Calculated properties

* cleavage of the Si-Cl bond in SiH₃-Cl by aqueous F⁻, 3 additional explicit water molecules, 1 M etchant, associative mechanism: DLPNO-CCSD(T)/CBS//B3LYP-D4 plus ωB97M-V/SMD solvation (remark: this method missed its lab check; rough, as its top isn't a saddle) maximum Gibbs energy rise from the reactants or any minimum to a later transition state at 25 °C 31.4 kJ/mol, lg(k/s⁻¹) per bond from Eyring theory at 25 °C and c(etchant) = 1 mol/L 7.3
* aqueous Ge(OH)₃-OGe(OH)₃ + HBr reaction (Ge–O cleavage, GeO₂ cluster model), associative mechanism, 3 additional explicit waters, preformed etchant complex at 1 mol/L: LC-ωPBE-D3(BJ)/SMD//B3LYP-D4 (remark: this method missed its lab check) maximum Gibbs energy rise from the reactants or any minimum to a later transition state at 25 °C 43.9 kJ/mol, per-bond log10 TST rate (rate in s⁻¹) for 1 M preassociated etchant at T = 25 °C 5.1
* aqueous-phase reaction of HF, aided by H₃O⁺, with the silicon nitride model compound Si(NH₂)₃-NH₂ to break the Si–N bond, associative mechanism, 3 additional explicit waters, preformed etchant complex at 1 mol/L: LC-ωPBE-D3(BJ)/SMD//B3LYP-D4 (remark: this method missed its lab check; ωB97M-V's Si-N barriers are far below those from measured etch rates) maximum Gibbs energy rise from the reactants or any minimum to a later transition state at 25 °C 34.6 kJ/mol, per-bond log10 TST rate (rate in s⁻¹) for 1 M preassociated etchant at T = 25 °C 6.7
* Ge–Ge bond cleavage in GeH₂(GeH₃)-GeH₃ (Ge cluster model) by H2O, assisted by H₃PO₄, in aqueous solution, 3 additional explicit water molecules, 1 M etchant, direct pathway without adduct formation: r²SCAN-D4/SMD//B3LYP-D4 (remark: this method missed its lab check; ωB97M-V's barriers for Ge and SiGe are far above those from measured etch rates) maximum Gibbs energy rise from the reactants or any minimum to a later transition state at 25 °C 177.0 kJ/mol, lg(k/s⁻¹) per bond from Eyring theory at 25 °C and c(etchant) = 1 mol/L -18.2
* cleavage of the Al–O bond by H₂O₂ (O–O bond retained) in water for the Al(OH)F(H₂O)-OAl(OH)₂(H₂O) cluster model of Al₂O₃, 3 additional explicit water molecules, 1 M etchant, pathway in which the metal first binds the incoming group: ωB97M-V/SMD//B3LYP-D4 (remark: this method missed its lab check; the metal has fewer neighbors than in many solids, so may react far more easily than its film; the metal may hold too few waters; ωB97M-V's barriers on metals are below measured ones; forms with a further bridge, which can be much lower, were left out) maximum Gibbs energy rise from the reactants or any minimum to a later transition state at 25 °C 45.8 kJ/mol, lg(k/s⁻¹) per bond from Eyring theory at 25 °C and c(etchant) = 1 mol/L 4.8
* the aqueous cleavage of the In-O bond of In(OH)2(H2O)-OZn(OH)(H2O)2 (a cluster model of an oxide of In, Ga, Zn or Sn, such as IGZO or ITO) by oxalic acid, 3 further explicit waters, etchant at 1 mol/L, an alternative to the lowest path found, a path on which the metal first binds the new group: PBE0-D3(BJ)/SMD//B3LYP-D4 (remark: this method missed its lab check; the metal has fewer neighbors than in many solids, so may react far more easily than its film; the metal may hold too few waters; ωB97M-V's barriers on metals are below measured ones; forms with a further bridge, which can be much lower, were left out) maximum Gibbs energy rise from the reactants or any minimum to a later transition state at 25 °C 40.2 kJ/mol
* Si-Si bond cleavage in SiF₃-SiH₃ (a cluster model of silicon) by OH⁻ in aqueous solution, 3 additional explicit water molecules, 1 M etchant, associative mechanism: DLPNO-CCSD(T)/CBS//B3LYP-D4 plus ωB97M-V/SMD solvation (remark: this method missed its lab check) maximum Gibbs energy rise from the reactants or any minimum to a later transition state at 25 °C 76.0 kJ/mol, lg(k/s⁻¹) per bond from Eyring theory at 25 °C and c(etchant) = 1 mol/L -0.5
* HF₂⁻-mediated Ge–Si bond scission in the SiGe model cluster Ge(SiH₃)(OH)₂-SiH₃ in water, 2 additional explicit water molecules, 1 M etchant, associative mechanism: ωB97M-V/C-PCM//B3LYP-D4 (remark: this method missed its lab check; ωB97M-V's barriers for Ge and SiGe are far above those from measured etch rates) maximum Gibbs energy rise from the reactants or any minimum to a later transition state at 25 °C 129.2 kJ/mol, lg(k/s⁻¹) per bond from Eyring theory at 25 °C and c(etchant) = 1 mol/L -9.8
* aqueous cleavage of the In-N bond of [In(OH)3-NH2]⁻ (a cluster model of InN in an alkali) by water, +3 explicit H2O, pure H2O, hydrolysis: r²SCAN-D4/SMD//B3LYP-D4 (remark: this method missed its lab check; the metal has fewer neighbors than in many solids, so may react far more easily than its film; the metal may hold too few waters; ωB97M-V's barriers on metals are below measured ones) maximum Gibbs energy rise from the reactants or any minimum to a later transition state at 25 °C 31.9 kJ/mol, log10 of the Eyring rate constant per bond (s⁻¹) in pure water at 25 °C 7.2
* the aqueous cleavage of the Si-N bond of Si(NH2)2F-NHSiH3 (a cluster model of silicon nitride) by water, 4 further explicit waters, in pure water, an alternative to the lowest path found, associative path: PBE0-D3(BJ)/SMD//B3LYP-D4 (remark: this method missed its lab check; ωB97M-V's Si-N barriers are far below those from measured etch rates) maximum Gibbs energy rise from the reactants or any minimum to a later transition state at 25 °C 51.1 kJ/mol
* attack of HF₂⁻(aq) that breaks the Sn–O bond of Sn(OH)₃-OSi(OH)₃ (a cluster representing tin silicate), 3 additional explicit water molecules, 1 M etchant, pathway in which the metal first binds the incoming group: ωB97M-V/C-PCM//B3LYP-D4 (remark: this method missed its lab check; the metal has fewer neighbors than in many solids, so may react far more easily than its film; the metal may hold too few waters; ωB97M-V's barriers on metals are below measured ones; forms with a further bridge, which can be much lower, were left out) maximum Gibbs energy rise from the reactants or any minimum to a later transition state at 25 °C 54.1 kJ/mol, lg(k/s⁻¹) per bond from Eyring theory at 25 °C and c(etchant) = 1 mol/L 3.3
* water attack facilitated by HF(aq) on the SiN_x model cluster Si(NHSiH₃)₂F-NHSiH₃ with rupture of the Si–N bond, 3 additional explicit waters, etchant concentration 1 mol/L, associative mechanism, alternative to the lowest-energy path located: PBE0-D3(BJ)/SMD//B3LYP-D4 (remark: this method missed its lab check; ωB97M-V's Si-N barriers are far below those from measured etch rates) maximum Gibbs energy rise from the reactants or any minimum to a later transition state at 25 °C 60.8 kJ/mol
* F⁻-induced Si–Si bond breaking in water at a SiH(OH)-Si edge position of the H-passivated Si10 cage mimicking Si(100), 3 additional explicit water molecules, 1 M etchant, associative mechanism: LC-ωPBE-D3(BJ)/SMD//B3LYP-D4 (remark: this method missed its lab check) maximum Gibbs energy rise from the reactants or any minimum to a later transition state at 25 °C 68.9 kJ/mol, lg(k/s⁻¹) per bond from Eyring theory at 25 °C and c(etchant) = 1 mol/L 0.7
* aqueous cleavage of the Zn-O bond of Zn(OH)(H2O)2-OIn(OH)2(H2O) (a cluster model of an oxide of In, Ga, Zn or Sn, such as IGZO or ITO) by H2O2 (keeping its O-O bond), 3 additional explicit water molecules, 1 M etchant, pathway in which the metal first binds the incoming group: LC-ωPBE-D3(BJ)/SMD//B3LYP-D4 (remark: this method missed its lab check; the metal has fewer neighbors than in many solids, so may react far more easily than its film; the metal may hold too few waters; ωB97M-V's barriers on metals are below measured ones; forms with a further bridge, which can be much lower, were left out) maximum Gibbs energy rise from the reactants or any minimum to a later transition state at 25 °C 36.8 kJ/mol, lg(k/s⁻¹) per bond from Eyring theory at 25 °C and c(etchant) = 1 mol/L 6.3
* the aqueous cleavage of the Si-O bond of SiH(OSiH3)2-OSiH3 (a cluster model of hydrogen silsesquioxane) by acid hydrolysis with H3O⁺, 3 further explicit waters, etchant at 1 mol/L, an alternative to the lowest path found, associative path: ωB97M-V/SMD//B3LYP-D4 (remark: this method missed its lab check; probably too high, as the hydronium must stay beside the bond) maximum Gibbs energy rise from the reactants or any minimum to a later transition state at 25 °C 92.4 kJ/mol
* Si(OH)F₂-H + CH3CO3H reaction (Si–H oxidation, aqueous), microsolvated by 3 additional H2O, c(etchant) = 1 mol/L, oxidation in multiple steps: r²SCAN-D4/SMD//B3LYP-D4 (remark: this method missed its lab check) maximum Gibbs energy rise from the reactants or any minimum to a later transition state at 25 °C 47.8 kJ/mol, lg(k/s⁻¹) per bond from Eyring theory at 25 °C and c(etchant) = 1 mol/L 4.4
* cleavage of the Ge–H bond in GeF₃-H by aqueous HF, 3 additional explicit waters, etchant concentration 1 mol/L, associative mechanism, alternative to the lowest-energy path located: PBE0-D3(BJ)/SMD//B3LYP-D4 (remark: this method missed its lab check; rough, as a constrained structure stands in for a saddle; ωB97M-V's barriers for Ge and SiGe are far above those from measured etch rates) maximum Gibbs energy rise from the reactants or any minimum to a later transition state at 25 °C 92.8 kJ/mol
* Si–Si scission by H₃PO₄(aq) in SiH₃-SiH₃ (Si cluster model), 3 additional explicit water molecules, 1 M etchant, direct pathway without adduct formation: r²SCAN-D4/SMD//B3LYP-D4 (remark: this method missed its lab check) maximum Gibbs energy rise from the reactants or any minimum to a later transition state at 25 °C 126.6 kJ/mol, lg(k/s⁻¹) per bond from Eyring theory at 25 °C and c(etchant) = 1 mol/L -9.4
* aqueous In(OH)₂(H₂O)-OIn(OH)₂(H₂O) + NH₃ reaction (In–O cleavage, In₂O₃ cluster model), 3 additional explicit water molecules, 1 M etchant, pathway in which the metal first binds the incoming group: LC-ωPBE-D3(BJ)/SMD//B3LYP-D4 (remark: this method missed its lab check; the metal has fewer neighbors than in many solids, so may react far more easily than its film; the metal may hold too few waters; ωB97M-V's barriers on metals are below measured ones; forms with a further bridge, which can be much lower, were left out) maximum Gibbs energy rise from the reactants or any minimum to a later transition state at 25 °C 40.9 kJ/mol, lg(k/s⁻¹) per bond from Eyring theory at 25 °C and c(etchant) = 1 mol/L 5.6
* OH⁻-mediated Si–Sn bond scission in the SiGeSn model cluster SiF₃-SnH₃ in water, 3 additional explicit water molecules, 1 M etchant, associative mechanism: ωB97M-V/C-PCM//B3LYP-D4 (remark: this method missed its lab check; rough, as its top isn't a saddle) maximum Gibbs energy rise from the reactants or any minimum to a later transition state at 25 °C 40.5 kJ/mol, lg(k/s⁻¹) per bond from Eyring theory at 25 °C and c(etchant) = 1 mol/L 5.7
* Ge wet-etch step modeled by Ge-Ge cleavage of the Ge(GeH₃)₃-GeH₃ cluster with HF in water, 3 additional explicit water molecules, 1 M etchant, direct pathway without adduct formation: ωB97M-V/C-PCM//B3LYP-D4 (remark: this method missed its lab check; ωB97M-V's barriers for Ge and SiGe are far above those from measured etch rates) maximum Gibbs energy rise from the reactants or any minimum to a later transition state at 25 °C 193.1 kJ/mol, lg(k/s⁻¹) per bond from Eyring theory at 25 °C and c(etchant) = 1 mol/L -21.0
* Ga–N bond cleavage in [Ga(OH)₃–NH₂]⁻ (a cluster model of GaN in alkaline solution) by aqueous HF₂⁻, 3 additional explicit water molecules, 1 M etchant, pathway in which the metal first binds the incoming group: PBE0-D3(BJ)/SMD//B3LYP-D4 (remark: this method missed its lab check; continuum solvation is poor at so high a charge; the metal has fewer neighbors than in many solids, so may react far more easily than its film; the metal may hold too few waters; ωB97M-V's barriers on metals are below measured ones) maximum Gibbs energy rise from the reactants or any minimum to a later transition state at 25 °C 17.5 kJ/mol, lg(k/s⁻¹) per bond from Eyring theory at 25 °C and c(etchant) = 1 mol/L 9.7
* the aqueous cleavage of the Si-O bond of Si(OH)2-O in the ring Si(OH)2O(Si(OH)2O)2 (a cluster model of strained SiO2) by water, 3 further explicit waters, in pure water, an alternative to the lowest path found, associative path: r²SCAN-D4/SMD//B3LYP-D4 (remark: this method missed its lab check) maximum Gibbs energy rise from the reactants or any minimum to a later transition state at 25 °C 98.9 kJ/mol
* Si–O bond cleavage in SiH(OH)₂–OSiH₃ (HSQ cluster model) by HF₂⁻ in aqueous solution, 3 additional explicit water molecules, 1 M etchant, associative mechanism: DLPNO-CCSD(T)/CBS//B3LYP-D4 plus ωB97M-V/SMD solvation (remark: this method missed its lab check) maximum Gibbs energy rise from the reactants or any minimum to a later transition state at 25 °C 42.0 kJ/mol, lg(k/s⁻¹) per bond from Eyring theory at 25 °C and c(etchant) = 1 mol/L 5.4
* the aqueous cleavage of the In-Sb bond of In(OH)2(H2O)-SbH2 (a cluster model of InSb) by HBr, 3 further explicit waters, etchant at 1 mol/L, its parts already together, direct path with no adduct: ωB97M-V/SMD//B3LYP-D4 (remark: this method missed its lab check; a lower path may exist; the metal has fewer neighbors than in many solids, so may react far more easily than its film; the metal may hold too few waters; ωB97M-V's barriers on metals are below measured ones) Gibbs free energy barrier at 25 °C (largest rise from the reactants or any preceding minimum, including off-path minima) 145.9 kJ/mol, per-bond log10 TST rate (rate in s⁻¹) for 1 M preassociated etchant at T = 25 °C -12.8
* the aqueous cleavage of the Ga-P bond of GaCl2(H2O)-PH2 (a cluster model of GaP) by HBr, 3 further explicit waters, etchant at 1 mol/L, its parts already together, a path on which the metal first binds the new group: PBE0-D3(BJ)/SMD//B3LYP-D4 (remark: this method missed its lab check; the metal has fewer neighbors than in many solids, so may react far more easily than its film; the metal may hold too few waters; ωB97M-V's barriers on metals are below measured ones) maximum Gibbs energy rise from the reactants or any minimum to a later transition state at 25 °C 26.5 kJ/mol, per-bond log10 TST rate (rate in s⁻¹) for 1 M preassociated etchant at T = 25 °C 8.1
* aqueous cleavage of the Si-O bond of SiF3-OSO2OH (a cluster model of SiO2 in sulfuric acid) by H3PO4, 3 additional explicit water molecules, 1 M etchant, associative mechanism: ωB97M-V/SMD//B3LYP-D4 (remark: this method missed its lab check) maximum Gibbs energy rise from the reactants or any minimum to a later transition state at 25 °C 37.3 kJ/mol, lg(k/s⁻¹) per bond from Eyring theory at 25 °C and c(etchant) = 1 mol/L 6.3
* Si–O bond cleavage in Si(OH)₃-OPO(OH)₂ (a cluster model of phosphosilicate glass) by OH⁻ in aqueous solution, 3 additional explicit water molecules, 1 M etchant, associative mechanism: ωB97M-V/C-PCM//B3LYP-D4 (remark: this method missed its lab check) maximum Gibbs energy rise from the reactants or any minimum to a later transition state at 25 °C 45.1 kJ/mol, lg(k/s⁻¹) per bond from Eyring theory at 25 °C and c(etchant) = 1 mol/L 4.9
* the aqueous cleavage of the Si-O bond of Si(OH)2F-OSiH3 (a cluster model of SiO2) by OH⁻, 1 further explicit water, etchant at 1 mol/L, associative path: DLPNO-CCSD(T)/CBS//B3LYP-D4 plus ωB97M-V/SMD solvation (remark: this method missed its lab check; with so few waters the separated reactants lie too high, so the etchant seems too reactive) maximum Gibbs energy rise from the reactants or any minimum to a later transition state at 25 °C 52.6 kJ/mol, lg(k/s⁻¹) per bond from Eyring theory at 25 °C and c(etchant) = 1 mol/L 3.6
* hydrolysis of the Si-Si bond in SiH(OH)₂-SiH₃ (a cluster model of silicon) in aqueous solution, direct pathway with no adduct intermediate, in pure water, 3 extra water molecules treated explicitly: ωB97M-V/C-PCM//B3LYP-D4 (remark: this method missed its lab check) maximum Gibbs energy rise from the reactants or any minimum to a later transition state at 25 °C 101.3 kJ/mol, log10 of the Eyring rate constant per bond (s⁻¹) in pure water at 25 °C -4.9
* aqueous Si(OH)₂F-OSiH₃ + NH₃ reaction (Si–O cleavage, SiO₂ cluster model), 3 additional explicit waters, etchant concentration 1 mol/L, associative mechanism, alternative to the lowest-energy path located: PBE0-D3(BJ)/SMD//B3LYP-D4 (remark: this method missed its lab check) maximum Gibbs energy rise from the reactants or any minimum to a later transition state at 25 °C 98.9 kJ/mol
* aqueous cleavage of the Si-O bond of Si(OH)2-O in the ring Si(OH)2O(SiH2O) (a cluster model of strained SiO2) by F⁻, 3 additional explicit water molecules, 1 M etchant, associative mechanism: r²SCAN-D4/SMD//B3LYP-D4 (remark: this method missed its lab check) maximum Gibbs energy rise from the reactants or any minimum to a later transition state at 25 °C 16.7 kJ/mol, lg(k/s⁻¹) per bond from Eyring theory at 25 °C and c(etchant) = 1 mol/L 9.9